Calculated properties

Formula  Case  Theory  Remark  Polarization induced by 1 MV/cm (normal to the film, in the softer sense) [μC/cm²]  Energy density stored at 1 MV/cm (normal to the film, in the softer sense) [J/cm³]
Be-alloyed rock-salt MgO containing 4 Be in place of Mg per 16 formula units  one quasi-random cell, (111) film at -2% biaxial strain, space group P1, pseudocubic axes a ≤ b ≤ c, single domain at 0 K and fixed strain  DFT (PBEsol)  not checked against measurements; for one orientation of the dopants; r2SCAN+rVV10 missed a lab check of how strain shifts anatase's soft mode; r2SCAN+rVV10 misses the rise in permittivity seen in real (Be,Mg)O films  0.86  0.43